DFT results

baddeleyite-type HfO2, Ca_Hf–N_O, charge +1, spin 1, on the O site with 3 Hf at a mean 2.08 Å, about C1 symmetry, nucleus: O with 1 N at 1.26 Å, 2 Hf at 2.30 to 2.36 Å and 1 Ca at 2.43 Å, 1.26 Å from the atom with the most spin; r2SCAN on HSE06 geometries (remark: in a test radical the isotropic part was over 25% off the all-electron value); isotropic ¹⁷O hyperfine coupling a: -31.5 MHz; axial ¹⁷O hyperfine coupling b (A∥ = a + 2b): 20.3 MHz